First-principles data

InGeTe₃ in #162, antimony on the tellurium site by HSE06 → transition level (+3/+1) above Ev 0.22 eV, transition level (+3/+1) below Ec 0.83 eV, transition level (+1/-1) above Ev 0.52 eV, transition level (+1/-1) below Ec 0.53 eV
As2O5 in P212121, N on O's site, site 4a at 0.21 0.22 0.25 by r2SCAN with HSE06 band edges → number of unpaired electrons (q = +1) 0.00, number of unpaired electrons (q = 0) 1, number of unpaired electrons (q = -1) 0.00
Ba₂PdP₂O₈(11-1) surface in #12, terminated by O over P, O, O, O and Ba, from the bulk band edges by HSE06 → electron affinity 5.69 eV
Au2Ge in Pbcn by r2SCAN → ΔHf 0.13 eV/atom
Al₈Fe₄Hf(110) surface in #139, terminated by half a layer of Fe over 2 Al by r2SCAN → isotropic part of the surface stress tensor (positive for tension) 0.9 N/m
Be2(BO3)F in R-3c, (10-110) surface, ending in half a plane of F over O by r2SCAN → outward relaxation of surface F atoms relative to the slab center -0.10 Å
MgCuP in Pnma, Li on Mg's site by r2SCAN with HSE06 band edges → acceptor level (0/-1) above Ev 0.01 eV, acceptor level (0/-1) below Ec 0.48 eV
trisilicon tetranitride, calcium diffusing interstitially, β-phase, doubly positive by r2SCAN (remark: this method missed its lab check) → ΔEm ([0 0 1] direction) 0.16 eV
TaSr₂N₃ in #15, tantalum self-interstitial by r2SCAN with HSE06 band edges → E_ZPL (electron capture, initial charge +5) 1.85 eV, relaxation energy E_rel (electron capture, initial charge +5) 0.53 eV, average vibrational quantum for electron capture by a centre of charge +5 46 meV, HR factor S, lower limit (e⁻ capture, charge state +5) 11.5, classical barrier for nonradiative electron capture in the +5 charge state 0.83 eV, photoluminescence peak energy for radiative recombination of a conduction-band electron with the defect in charge state +5 1.32 eV
P-copper(I) tetrathiomolybdate, phosphorus on the sulfur site by HSE06 → acceptor level (0/-1) above Ev 1.09 eV, acceptor level (0/-1) below Ec 0.74 eV
Nb₂Se₉ in #2, niobium vacancy, crystallographic site 2i, (x, y, z) = (0.41, 0.4, 0.36) by HSE06 (remark: further charges may be stable) → acceptor level (0/-1) above Ev 0.75 eV, acceptor level (0/-1) below Ec 0.73 eV, double acceptor level (-1/-2) above Ev 1.11 eV, double acceptor level (-1/-2) below Ec 0.37 eV
HfBaN₂ in #129, sulfur on the nitrogen site, 2c site (0.25, 0.25, 0.68) by HSE06 → donor level (+1/0) above Ev 2.29 eV, donor level (+1/0) below Ec 0.00 eV